crystal & case & theory & remark & electron potential energy in vacuum outside the positive polar surface minus that outside the negative one [eV] \\
\hline
(0001) slab in vacuum with 6 cation layers cleaved from bulk wurtzite GaN (space group P6_3mc) & 2×2 slab, positive and negative faces covered with OH⁻ and H⁺, respectively, at 4 per 35 Å² each & PBEsol on r2SCAN+rVV10 geometries & not checked against measurements; the relaxation didn't fully converge; unsure, as the film's gap is nearly or fully closed in r2SCAN+rVV10; sensitive to the arrangement of H & 2.23 \\
a free-standing (101) film of 8 cation layers cut from polar orthorhombic (Pca21) Hf0.5Zr0.5O2 & polar axis c, Hf and Zr in alternate planes, with 3 NH3 taken up on each face per 37 Å² cell & LDA on r2SCAN+rVV10 geometries & not checked against measurements; it may have no barrier to the lower form; some molecules are loosely bound and turn easily; sensitive to the arrangement of H; only metastable & -0.94 \\